First-principles data

We ran PBE0-D3(BJ)//ωB97X-D3(BJ) on gaseous RuS2 (name: ruthenium disulfide) (remark: the singlet is spin-contaminated, so the true gap is probably about twice this; a ground state's spin is unsure) and found that its Eel(S = 0) − Eel(S = 1) is 0.15 eV.
When La-doped 180° (110) domain wall (La on the Hf site) in the polar orthorhombic Pca2_1 phase of Hf0.5Zr0.5O2 (with the tetragonal pattern reversed and the polar layers in register, cations ordered in planes that alternate along c, charge -1, defect at (0.5, 0.5, 0) of the non-polar parent's cell, one defect per 74 Å² of wall) is calculated with r²SCAN+rVV10, the shortest La bond length at the most stable site at the domain wall is 2.22 Å, the Bader charge of La at its most stable site at the domain wall is 2.13 e, the minimum bond length at La in the domain where the defect is lowest in energy is 2.21 Å and the Bader partial charge of the lanthanum atom in its preferred domain is 2.14 e.
We ran r²SCAN+rVV10 on an unsupported 5-cation-layer (111) slab cleaved from ferroelectric o-HfO2 (Pca21) (polar axis ∥ c, double-sided NH3 adsorption at 3 per 45 Å² per face) (remark: not checked against measurements) and found that its mean M–(μ_4-O) bond distance on the face with negative bound charge is 2.18 Å and its average net Bader charge of O with 4 cation neighbors at the P− surface is -1.34 e.
We ran LAK on r²SCAN geometries on a Zn atom (bonded to 4 O at 1.95 to 2.02 Å) in non-crystalline In–Ga–Zn oxide with [In]:[Ga]:[Zn] = 2:2:1 (pristine, quenched model 7) (remark: such values missed their lab check; a learned potential made the glass) and found that its nuclear quadrupole coupling constant C_Q of ⁶⁷Zn is -11.4 MHz.
We ran r²SCAN-D4//ωB97X-D3(BJ) on the gas-phase dissociation Me2O → OCH3 + CH3 (parent molecule: dimethyl ether) (remark: not checked against measurements) and found that its energy required to break the bond at T = 0 K is 3.14 eV.
We ran transition-state theory on rev-vdW-DF2//r²SCAN+rVV10 on the reaction HfCp(NMe2)3 → C11H22HfN3* + H* (by C-H scission; HfCp(NMe2)3 = (cyclopentadienyl)tris(dimethylamido)hafnium) at a full inhibitor layer of 1-hexyne (bound by BuCCH → C6H9* + ½ H2; 6.3 per nm²) on clean Ru(0001) surface (1.57 nm² periodic slab, gas held at 10 Pa) (remark: not checked against measurements; from a constrained structure, not a true saddle; the final products' energy is unknown; with estimated vibrations) and found that its lg(r_net / s⁻¹) per site, competing pathways excluded, T = 150 °C is -105.7, its lg(r_net / s⁻¹) per site, competing pathways excluded, T = 250 °C is -86.8 and its lg(r_net / s⁻¹) per site, competing pathways excluded, T = 350 °C is -74.0.
When gaseous AsH (name: arsenic monohydride) is calculated with binary-encounter-Bethe (BEB) theory on Hartree-Fock orbitals with an ωB97M-V threshold (remark: not checked against measurements), the Maxwellian electron-impact ionization rate coefficient at Te = 2 eV is 3.1e-16 m³/s, the Maxwellian electron-impact ionization rate coefficient at Te = 3 eV is 2.1e-15 m³/s, the Maxwellian electron-impact ionization rate coefficient at Te = 5 eV is 1.1e-14 m³/s and the Maxwellian electron-impact ionization rate coefficient at Te = 10 eV is 4.5e-14 m³/s.
When the reaction Si2Cl6 → SiCl3* + SiCl3* on clean (100)-oriented TiN surface (surface cell area 1.16 nm²) is calculated with rev-vdW-DF2//r²SCAN+rVV10 (remark: r2SCAN+rVV10 missed its lab check on barriers), the transition-state energy relative to the separated reactants is -2.29 eV.
When the (335) surface of Ir in Fm-3m (unreconstructed, vicinal to (111)) is calculated with DFT (PBEsol) (remark: not checked against measurements), the electron work function is 5.44 eV. In experiments on Ir (A1 (fcc), Fm-3m), the work function is 5.03 eV (thermionic emission).
When substitutional N at the O site in a-InGaZnO with In:Ga:Zn = 1:1:2 (former O site (originally Zn/Zn/In/Zn neighbors at 1.93/2.01/2.08/2.11 Å), EF at CB edge, vs. 1/2 N2 and 1/2 O2) is calculated with HISS (remark: a learned potential made the glass; not checked against measurements, and a related check on crystals missed; a single hole may be bound too weakly; one site in one model), the energy required to form the defect in charge state 0 is 4.79 eV.
We ran RPBE//rev-vdW-DF2 on the elementary step N(CH3)3* → CH3N(CH2)CH3* + H* on the Al-terminated (110) surface of γ-TiAl and found that its activation energy (Ea) relative to the adsorbed reactant state is 1.82 eV and its TS energy vs. gas-phase reactant is 1.50 eV.
We ran LAK on r²SCAN geometries on an In atom (bonded to 6 O; 3.75 Å from the defect) at an O vacancy holding two H (charge 0; as two H on metals; the missing O was bonded to 2 In and 1 Ga; nearest metals Ga at 1.8 Å, In at 2.1 Å, Zn at 3.0 Å, In at 3.2 Å and Zn at 3.4 Å) in non-crystalline In–Ga–Zn oxide with [In]:[Ga]:[Zn] = 5:1:6 (remark: such values missed their lab check, which had only other elements; a learned potential made the glass; includes a lasting rearrangement of the glass) and found that its C_Q(¹¹⁵In) is 250 MHz.